Compound & Space group & Theory & Bulk modulus [GPa] \\
\hline
LiZrPtIn & P4/nmm, No. 129 & MACE-MPA-0 (machine-learned potential) & 91 \\